GaAlSb₂ (space group P-4m2, no. 115), boron interstitial (Bᵢ), ordered alloy
functional: DD-RSH-CAM
shortest B–Ga bond length, q = -1: 2.04 angstrom